DFT results

NHN_ads on ruthenium (10-15) by r2SCAN+rVV10//rev-vdW-DF2 (remark: the same calculation in rev-vdW-DF2 missed its lab check) -> formation energy w.r.t. NH3(g) + H2(g) 0.32 eV
gaseous FeCl(CO)4⁺, singlet, cation of: tetracarbonylchloroiron by PBE0-D3(BJ)//ωB97X-D3(BJ) (remark: a ground state's spin is unsure) -> singlet–quintet electronic energy gap (E_quintet − E_singlet) 0.18 eV, electronic energy of the triplet state with respect to the singlet state 0.26 eV